According to HSE, Na2NbI6 (R-3) has a calculated energy gap of 1.1 eV.

At the HSE level, LaVSe4 (P-1) shows a calculated energy gap of 1.8 eV.

At the r²SCAN+rVV10 level, Ra2CdO2Cl2 (C2/m) shows a calculated energy gap of 3.5 eV.

At the r²SCAN+rVV10 level, RbAgPuSe3 (Cmcm) shows a calculated energy gap of 0.2 eV.

At the HSE level, zinc monoantimonide (P-1) shows a calculated energy gap of 0.0 eV. In the lab, ZnSb (orthorhombic, Pbca) shows a band gap of 0.56 eV (0 K).

At the r²SCAN level, Cu5Ag4 (I4/mmm) shows a calculated energy gap of 0.0 eV.

At the HSE level, Sr3Mg2Sb4 (C2/m) shows a calculated energy gap of 0.0 eV.

According to HSE, CsBr4Cl (I4_1/amd) has a calculated energy gap of 2.4 eV.

At the HSE level, AcBeH5 (R-3c) shows a calculated energy gap of 3.0 eV.

At the r²SCAN level, TaCuGa (Amm2) shows a calculated energy gap of 0.0 eV.

At the HSE level, InSiSe3 (C2/m) shows a calculated energy gap of 1.3 eV.

According to r²SCAN, NaPa(AsO4)2 (I-4m2) has a calculated energy gap of 3.3 eV.